With DFT-r2SCAN, we obtain for tetragonal Si2 Ta1 Zn1 (space group P4/mmm, No. 123) a density of states within about 0.2 eV of the Fermi level of 0.591 states/eV per atom, a Drude plasma energy (mean over directions) of 7.289 eV, a Drude plasma energy (in the basal plane) of 6.874 eV, a Drude plasma energy (along c) of 8.054 eV, a resistivity times mean free path, ρλ (mean over directions) of 7.185 10⁻¹⁶ Ω m² and a resistivity times mean free path, ρλ (in the basal plane) of 8.011 10⁻¹⁶ Ω m².
Calculations on double perovskite Cs2NaYF6 with DFT-PBEsol yield a computed band gap of 7.08 eV.